| compound | space group | case | theory | cell volume per atom [A^3/atom] |
|---|---|---|---|---|
| NiCo2S4 | Fd-3m | -1.5% uniaxial strain along [001] | PET-OMat-S (machine-learned potential) | 14 |